Within DFT-LDA, NbSiC2 [P63mc, #186] is found to have a formation energy of 0.15 eV atom⁻¹.

Within DFT-LDA, Mg2STe [P3m1] (remark: doubtful: it includes the strain energy of another functional's geometry) is found to have a formation energy of -1.14 eV atom⁻¹.

CuNiZn2Al8 [P422, #89] was studied in GGA-PBEsol, where its formation energy equals -0.16 eV atom⁻¹.

La4PN3 [Pm-3m, #221] was studied in PET-OMAD-S (machine-learned potential), where its formation energy equals -1.05 eV atom⁻¹.

Within PET-OMat-S (machine-learned potential), a two-dimensional (2D) nanosheet of nickel selenide (NiSe) [P4/nmm, #129] (1 layer) (remark: doubtful: it includes the strain energy of another functional's geometry) is found to have a formation energy of -0.19 eV atom⁻¹.

Within PET-OMAD-S (machine-learned potential), TaW2N3 [P-6m2, #187] is found to have a formation energy of -0.65 eV atom⁻¹.

Within GGA-PBEsol, ordered ZnSe0.5Te0.25S0.25 [I-42m, #121] is found to have a formation energy of -0.62 eV atom⁻¹.

Cu2GaBS4 [I-4, #82] was studied in GGA-PBEsol, where its formation energy equals -0.51 eV atom⁻¹.